Simulation summary

Task: estimate the hybrid DFT (HSE06) result for the complex formed by carbon substituting for oxygen and fluorine substituting for oxygen in ferroelectric orthorhombic hafnium oxide (charge +2, spin 1/2, on the O site with 3 Hf at a mean 2.10 Å and the O site with 3 Hf at a mean 2.10 Å, about C1 symmetry, nucleus: Hf with 6 O at 2.04 to 2.26 Å and 1 C at 2.47 Å, 2.47 Å from the atom with the most spin) (remark: the electron may be partly the host's own).
Answer: N↑ − N↓ in the atom's Voronoi cell 0.068 electrons, s contribution to the site's PAW-sphere spin magnetisation 0.003 electrons, integrated p spin density inside the atomic PAW sphere 0.005 electrons and atomic d spin population ρ_d (PAW sphere) 0.045 electrons

Q: What does LAK on r2SCAN geometries give for bismuth-doped Si3Ge (P-4m2) containing 1.9×10²⁰ cm⁻³ of substitutional Bi_Ge (1.56% of that sublattice) (ordered-alloy model without spin-orbit coupling, periodic arrangement of neutral dopant atoms, undoped bulk r2SCAN cell dimensions) (remark: not checked against measurements)?
A: The impurity scattering potential for electrons (rms matrix element times cell volume) at q = 0.40 Å⁻¹ and 0.20 eV from the conduction band edge is 100 eV Å³.